Simulation summary

[HSEsol] Sc4OsBrCl3 (P-1, No. 2): computed E_g = 1.4 eV